We ran DFT (LDA) on an isolated sheet of monoclinic NbSe4W in Cm (3 ML) and found that its mean density of states in a window of roughly ±0.2 eV centred on E_F is 0.520 states/eV per atom.